Calculated properties

- V2MoO6 in P-31m: hybrid DFT (HSE06) atomic volume 10.1 Å³/atom